| formula | system | method | remark | result |
|---|---|---|---|---|
| rupture of the Si–H bond in Si(OH)F2-H on reaction with F⁻ in aqueous medium | with 3 extra explicit water molecules and 1 M etchant, via an associative route | ωB97M-V/C-PCM//B3LYP-D4 | this method missed its lab check; the change with temperature is unreliable | log10 of the pseudo-first-order Eyring rate constant per bond in s⁻¹ at 80 °C and 1 mol/L etchant -3.3 |
| H2PO4⁻-induced splitting of the Si–N bond of the water-solvated silicon nitride cluster Si(NHSiH3)2(OH)-NHSiH3 | with 3 extra explicit water molecules and 1 M etchant, via an associative route | ωB97M-V/C-PCM//B3LYP-D4 | this method missed its lab check; the change with temperature is unreliable; ωB97M-V's Si-N barriers are far below those from measured etch rates | log10 of the pseudo-first-order Eyring rate constant per bond in s⁻¹ at 80 °C and 1 mol/L etchant 3.0; log10 of the pseudo-first-order Eyring rate constant per bond in s⁻¹ at 160 °C and 1 mol/L etchant 2.9 |
| H2PO4⁻-induced splitting of the Al–O bond in a water-solvated aluminum silicate cluster (Al(OH)2(H2O)-OSi(OH)3) | 3 added explicit waters, c(etchant) = 1 mol/L, via initial addition of the new group to the metal | LC-ωPBE-D3(BJ)/SMD//B3LYP-D4 | this method missed its lab check; the change with temperature is unreliable; the metal has fewer neighbors than in many solids, so may react far more easily than its film; the metal may hold too few waters; ωB97M-V's barriers on metals are below measured ones; forms with a further bridge, which can be much lower, were left out | log10 of the pseudo-first-order Eyring rate constant per bond in s⁻¹ at 80 °C and 1 mol/L etchant 6.3; log10 of the pseudo-first-order Eyring rate constant per bond in s⁻¹ at 160 °C and 1 mol/L etchant 7.5 |
| the aqueous cleavage of the Ge-O bond of GeCl2(OH)-OGeH3 (a cluster model of GeO2) by HF with H3O⁺ | 3 further explicit waters, etchant at 1 mol/L, its parts already together, associative path | r2SCAN-D4/SMD//B3LYP-D4 | this method missed its lab check; the change with temperature is unreliable | log10 of the reaction rate per bond in 1/s from the Eyring equation at 80 °C with the preassociated etchant complex at 1 M 5.3 |